Simulation summary

Calculations on ZrW2Mo (space group P2/m) (+3% shear strain between [001] and [010]) with PBE yield a mean distance to the closest neighbouring atom of 2.753 Å, a shortest Zr–neighbor distance in the first coordination shell of 2.780 Å and a longest Zr bond length in the first coordination shell of 2.866 Å. With PBE+D3(BJ), we obtain for the niobium tungsten sulfide NbWS4 (space group Cm, no. 8) (+2.4% uniaxial strain along [001], other dimensions held) a mean distance to the closest neighbouring atom of 2.426 Å, a shortest W–neighbor distance in the first coordination shell of 2.419 Å and a longest W bond length in the first coordination shell of 2.427 Å. With PBE, we obtain for Sc5GaN6 (space group C2/m) (+4.5% shear strain between [001] and [010]) a mean distance to the closest neighbouring atom of 2.175 Å, a shortest Sc–neighbor distance in the first coordination shell of 2.176 Å and a longest Sc bond length in the first coordination shell of 2.299 Å. With PBE, we obtain for open-framework silicon (Si24) (space group Cmcm, no. 63) (-2.25% biaxial strain in the (001) plane, other dimensions held) a mean distance to the closest neighbouring atom of 2.313 Å, a shortest Si–neighbor distance in the first coordination shell of 2.306 Å and a longest Si bond length in the first coordination shell of 2.381 Å. Calculations on W2Sn2S5Te3 (space group P3m1) (+1% biaxial strain in the (0001) plane, other dimensions held) with r2SCAN+D3(BJ) yield a mean distance to the closest neighbouring atom of 2.696 Å, a shortest Te–neighbor distance in the first coordination shell of 2.717 Å and a longest Te bond length in the first coordination shell of 3.874 Å. With PBEsol, we obtain for a two-dimensional structure of CoO2 (cobalt dioxide) (+3.2% uniaxial strain in its plane, at right angles to a shortest lattice vector) a mean distance to the closest neighbouring atom of 1.860 Å, a vertical height h between the lowest and highest atoms of 1.837 Å, a shortest O–neighbor distance in the first coordination shell of 1.860 Å, a longest O bond length in the first coordination shell of 1.886 Å and a lateral strain ε_lat (in-plane) of -1.045 %. Calculations on the titanium tantalum aluminum carbide Ti5TaAl2C4 (space group P3m1, no. 156) (+2.4% biaxial strain in the (0001) plane, other dimensions held) with r2SCAN yield a mean distance to the closest neighbouring atom of 2.270 Å, a shortest Al–neighbor distance in the first coordination shell of 2.912 Å and a longest Al bond length in the first coordination shell of 3.156 Å. With r2SCAN+D3(BJ), we obtain for SnGeO3 (space group C2/m, no. 12) (+1.5% biaxial strain in the (001) plane, other dimensions held) a mean distance to the closest neighbouring atom of 1.931 Å, a shortest Sn–neighbor distance in the first coordination shell of 2.108 Å and a longest Sn bond length in the first coordination shell of 2.136 Å. With LDA, we obtain for cubic aluminum phosphide (+2.25% shear strain between [110] and [001]) a mean distance to the closest neighbouring atom of 2.344 Å, a shortest P–neighbor distance in the first coordination shell of 2.344 Å and a longest P bond length in the first coordination shell of 2.363 Å. With LDA, we obtain for wurtzite indium arsenide (+1.5% shear strain between [1-100] and [11-20]) a mean distance to the closest neighbouring atom of 2.608 Å, a shortest As–neighbor distance in the first coordination shell of 2.608 Å and a longest As bond length in the first coordination shell of 2.619 Å. Calculations on the praseodymium iron germanide PrFe2Ge2 (space group I4/mmm, no. 139) (+3.38% shear strain between [100] and [001]) with PBEsol yield a mean distance to the closest neighbouring atom of 2.461 Å, a shortest Fe–neighbor distance in the first coordination shell of 2.302 Å and a longest Fe bond length in the first coordination shell of 2.323 Å. With PBEsol, we obtain for a two-dimensional structure of Ga4Se3S (-1% biaxial strain in its plane) a mean distance to the closest neighbouring atom of 2.399 Å, a vertical height h between the lowest and highest atoms of 4.896 Å, a shortest S–neighbor distance in the first coordination shell of 2.352 Å and a longest S bond length in the first coordination shell of 2.352 Å. Calculations on the calcium magnesium fluoride Ca3MgF8 (space group Cmmm, no. 65) (-3% biaxial strain in the (010) plane, other dimensions held) with PBE yield a mean distance to the closest neighbouring atom of 2.224 Å, a shortest Mg–neighbor distance in the first coordination shell of 2.162 Å and a longest Mg bond length in the first coordination shell of 2.241 Å. Calculations on KCdF3 (space group P4/mmm) (on the lattice of KCoF3) with PBE yield a mean distance to the closest neighbouring atom of 2.214 Å and an average distance from the Cd site to its 6 nearest neighbors of 2.049 Å. With PBE, we obtain for a two-dimensional structure of CoBr2 (cobalt bromide) (remark: not the ground state; doubtful) a mean distance to the closest neighbouring atom of 2.424 Å, a vertical height h between the lowest and highest atoms of 2.707 Å, a length of lattice vector a of 3.690 Å, a length of lattice vector b of 6.179 Å and an average distance from the Co site to its 4 nearest neighbors of 2.477 Å. Calculations on the yttrium gallium aluminum nitride YGa2AlN4 (space group Pm, no. 6) (+1.6% uniaxial strain along [100], other dimensions held) with PBEsol yield a mean distance to the closest neighbouring atom of 1.952 Å, a shortest N–neighbor distance in the first coordination shell of 1.847 Å and a longest N bond length in the first coordination shell of 2.290 Å. With r2SCAN, we obtain for Pb4SeSTe2 (space group P4/mmm, no. 123) (+3% shear strain between [001] and [110]) a mean distance to the closest neighbouring atom of 3.164 Å, a shortest S–neighbor distance in the first coordination shell of 3.164 Å and a longest S bond length in the first coordination shell of 3.168 Å. Calculations on PbZrO3 (PZO) (space group P4mm, no. 99) with rev-vdW-DF2 yield a mean distance to the closest neighbouring atom of 2.150 Å, a length of lattice vector a of 4.145 Å and an average distance from the Zr site to its first coordination shell of 1.988 Å. With PBE, we obtain for the indium aluminum nitride InAlN2 (space group P3m1, no. 156) (+1.5% biaxial strain in the (0001) plane, other dimensions held) a mean distance to the closest neighbouring atom of 1.984 Å, a shortest N–neighbor distance in the first coordination shell of 1.887 Å and a longest N bond length in the first coordination shell of 2.219 Å. Calculations on CsCl-type VFe (-1.5% biaxial strain in the (001) plane, other dimensions held) with PBEsol yield a mean distance to the closest neighbouring atom of 2.434 Å, a shortest Fe–neighbor distance in the first coordination shell of 2.434 Å and a longest Fe bond length in the first coordination shell of 2.434 Å. With PBE, we obtain for CaHF (calcium hydride fluoride) (space group F-43m, no. 216) (on the lattice of CdHF) a mean distance to the closest neighbouring atom of 2.327 Å and an average distance from the Ca site to its 8 nearest neighbors of 2.327 Å. With PBEsol, we obtain for RuCo3Ge2Si2 (space group Cm) (-3% biaxial strain in the (001) plane, other dimensions held) a mean distance to the closest neighbouring atom of 2.291 Å, a shortest Ge–neighbor distance in the first coordination shell of 2.278 Å and a longest Ge bond length in the first coordination shell of 2.854 Å. Calculations on In6Ga2Se5S3 (space group P3m1) (+3% uniaxial strain along [1-100], other dimensions held) with PBE+D3(BJ) yield a mean distance to the closest neighbouring atom of 2.581 Å, a shortest Ga–neighbor distance in the first coordination shell of 2.533 Å and a longest Ga bond length in the first coordination shell of 2.638 Å. Calculations on MgMnGe (space group P4/nmm) (-2.25% uniaxial strain along [001], other dimensions held) with PBE yield a mean distance to the closest neighbouring atom of 2.560 Å, a shortest Mn–neighbor distance in the first coordination shell of 2.475 Å and a longest Mn bond length in the first coordination shell of 2.860 Å. Calculations on a two-dimensional structure of Nb2Se3Te (+1% biaxial strain in its plane) with PBE yield a mean distance to the closest neighbouring atom of 2.645 Å, a vertical height h between the lowest and highest atoms of 3.563 Å, a shortest Se–neighbor distance in the first coordination shell of 2.601 Å and a longest Se bond length in the first coordination shell of 2.640 Å. With PBEsol, we obtain for Na3Ag2 intermetallic (space group P4/mmm, no. 123) (+1.5% shear strain between [100] and [001]) a mean distance to the closest neighbouring atom of 3.069 Å, a shortest Ag–neighbor distance in the first coordination shell of 2.966 Å and a longest Ag bond length in the first coordination shell of 3.163 Å. Calculations on a two-dimensional structure of manganese gallium aluminum sulfide MnGaAlS4 (+1.5% uniaxial strain in its plane, at right angles to a shortest lattice vector) with PBE yield a mean distance to the closest neighbouring atom of 2.324 Å, a vertical height h between the lowest and highest atoms of 9.148 Å, a shortest Al–neighbor distance in the first coordination shell of 2.201 Å, a longest Al bond length in the first coordination shell of 2.354 Å and a lateral strain ε_lat (in-plane) of -0.636 %. With PBE, we obtain for the yttrium aluminum nitride Y3AlN4 (space group R-3m, no. 166) (on the lattice of Y3ScN4) a mean distance to the closest neighbouring atom of 2.388 Å and an average distance from the Al site to its 6 nearest neighbors of 2.283 Å. With r2SCAN, we obtain for MoSn3S8 (space group R-3m) (+2.4% biaxial strain in the (0001) plane, other dimensions held) a mean distance to the closest neighbouring atom of 2.510 Å, a shortest Sn–neighbor distance in the first coordination shell of 2.607 Å and a longest Sn bond length in the first coordination shell of 2.627 Å. With PBEsol, we obtain for a two-dimensional structure of MnMgSSe (remark: not the ground state) a mean distance to the closest neighbouring atom of 2.477 Å, a vertical height h between the lowest and highest atoms of 2.560 Å, a length of lattice vector a of 4.284 Å, a length of lattice vector b of 4.328 Å and an average distance from the Mg site to its 8 nearest neighbors of 2.776 Å. With PBE, we obtain for the lithium scandium tantalum sulfide Li2ScTaS4 (space group P2/m, no. 10) (+3% uniaxial strain along [010], other dimensions held) a mean distance to the closest neighbouring atom of 2.556 Å, a shortest Li–neighbor distance in the first coordination shell of 2.588 Å and a longest Li bond length in the first coordination shell of 2.671 Å. With PBEsol, we obtain for HfZrO4 (HZO) (space group P-4m2, no. 115) (+6.75% shear strain between [001] and [110]) a mean distance to the closest neighbouring atom of 2.059 Å, a shortest O–neighbor distance in the first coordination shell of 2.053 Å and a longest O bond length in the first coordination shell of 2.071 Å.